Q: What does DFT-HSE06 give for a substitutional Ti atom (Ti_Si) in silicon (charge -1, spin 1/2, about D2d symmetry, nucleus: Si with 4 Si at 2.35 to 2.36 Å, 7.71 Å from the atom with the most spin, mean of 4 alike) (remark: sensitive to the k-mesh; the isotropic part lacks core polarization)?
A: The ²⁹Si A-tensor principal component of least magnitude is 0.85 MHz, the ²⁹Si principal hyperfine coupling constant (intermediate in magnitude) is 0.85 MHz and the largest-magnitude principal component of A(²⁹Si) is 1.19 MHz.

Task: estimate the DFT-HSE06 result for interstitial Fe in β-Si3N4 (space group P63/m) (charge 0, spin 1, about S6 symmetry, nucleus: Si with 4 N at 1.73 to 1.74 Å, 3.46 Å from the atom with the most spin, mean of 6 alike) (remark: the isotropic part lacks core polarization).
Answer: ²⁹Si A-tensor principal component of least magnitude 2.95 MHz, ²⁹Si principal hyperfine coupling constant (intermediate in magnitude) 4.27 MHz and largest-magnitude principal component of A(²⁹Si) 4.44 MHz